Calculated properties

diamond-cubic Ge [Fd-3m], (001) surface, 4.3 Å film, hydrogen-capped by DFT-r2SCAN → γ (relative to bulk and molecular H<sub>2</sub>) 0.615 J/m²
orthorhombic ordered Si<sub>0.5</sub>Ge<sub>0.5</sub> [Pnma, No. 62], (001) facet, 6.8 Å slab, dangling bonds saturated with H by rev-vdW-DF2 (remark: doubtful: it includes the strain energy of another functional's geometry) → γ (relative to bulk and molecular H<sub>2</sub>) 0.342 J/m²
4H-silicon carbide, (10-10) facet, 8.0 Å slab, dangling bonds saturated with H by DFT (LDA) (remark: doubtful: it includes the strain energy of another functional's geometry) → γ (relative to bulk and molecular H<sub>2</sub>) -0.154 J/m²
silicon (Si), (001) facet, 5.4 Å slab, dangling bonds saturated with H by DFT-PBEsol → γ (relative to bulk and molecular H<sub>2</sub>) 0.487 J/m²